Simulation summary

According to DFT (r2SCAN), an H on metal at an O vacancy holding two H (charge +2) in a-In–Ga–Zn–O with cation ratio In:Ga:Zn = 5:1:6 (remark: such values missed their lab check, which had only other elements; a learned potential made the glass; some sites include a lasting rearrangement of the glass) has a site-averaged ²H NMR quadrupolar coupling magnitude C_Q (4 sites) of 0.066 MHz, an unsigned quadrupolar coupling C_Q of the ²H nucleus, lowest value among 4 sites of 0.052 MHz, a largest absolute ²H quadrupole coupling constant C_Q among 4 sites of 0.085 MHz and a 1σ width of the distribution of ²H quadrupolar coupling (C_Q) magnitudes over 4 sites of 0.015 MHz.